compound, symmetry, system, theory, remark, result
Ga2Al2N3P, "P3m1, no. 156", +1.6% biaxial strain in the (0001) plane, LDA, -, "density of electronic states g(E) within roughly 0.2 eV on either side of the Fermi level 0.043 states/eV per atom; E_strain 6.155 meV atom⁻¹; average in-plane normal stress (+ tensile, − compressive) 4.804 GPa"
RuPt2, "I4/mmm, no. 139", -, MS0, -, density of electronic states g(E) within roughly 0.2 eV on either side of the Fermi level 1.166 states/eV per atom; average band velocity magnitude at EF 4.530 10⁵ m/s
Ta2MoSi, "P4_2/mmc, no. 131", -, LAK, -, density of electronic states g(E) within roughly 0.2 eV on either side of the Fermi level 0.436 states/eV per atom
CoSi2Al6, "P-62m, no. 189", on the lattice of CoGa2Al6, GGA-PBEsol, -, density of electronic states g(E) within roughly 0.2 eV on either side of the Fermi level 0.353 states/eV per atom
RuPt2Al4, "R-3m, no. 166", -1% uniaxial strain along [0001], LDA, -, density of electronic states g(E) within roughly 0.2 eV on either side of the Fermi level 0.271 states/eV per atom
NbSi, "Cmcm, no. 63", -, SOGGA, -, density of electronic states g(E) within roughly 0.2 eV on either side of the Fermi level 0.547 states/eV per atom; average band velocity magnitude at EF 5.118 10⁵ m/s
PtCoO2 delafossite, -, "+2.4% biaxial strain in the (0001) plane, other dimensions held", GGA-PBEsol, "doubtful: the average over energy may be far from the value at the Fermi level itself, and can even change the other way", density of electronic states g(E) within roughly 0.2 eV on either side of the Fermi level 0.165 states/eV per atom
MoPt2Au2, "P-3m1, no. 164", +1% uniaxial strain along [1-100], GGA-PBEsol, -, density of electronic states g(E) within roughly 0.2 eV on either side of the Fermi level 0.864 states/eV per atom; E_strain 0.709 meV atom⁻¹; applied uniaxial stress (σ > 0 for tension) 1.273 GPa
HfZrSe3Te, P3m1, -2.25% uniaxial strain along [1-100], rVV10, -, density of electronic states g(E) within roughly 0.2 eV on either side of the Fermi level 0.208 states/eV per atom; E_strain 3.475 meV atom⁻¹; applied uniaxial stress (σ > 0 for tension) -1.812 GPa
IrO2 (iridium oxide), "P4_2/mnm, no. 136", -1.5% uniaxial strain along [001], r²SCAN, -, density of electronic states g(E) within roughly 0.2 eV on either side of the Fermi level 0.473 states/eV per atom; free-carrier plasma energy averaged over all directions 3.926 eV; Drude ħω_p (ab-plane component) 4.287 eV; intraband plasma frequency ωp (E ∥ c) 3.082 eV; orientation-averaged ρλ product 11.96 10⁻¹⁶ Ω m²; (ρλ)_ab 10.46 10⁻¹⁶ Ω m²
BaIrSiO6, "P312, no. 149", -, r²SCAN, -, density of electronic states g(E) within roughly 0.2 eV on either side of the Fermi level 0.197 states/eV per atom; near-EF spin polarization 64.06 %; largest atomic spin magnetic moment 1.266 μB
Au3Ag2, I4/mmm, -, r²SCAN+SOC, doubtful, density of electronic states g(E) within roughly 0.2 eV on either side of the Fermi level 0.225 states/eV per atom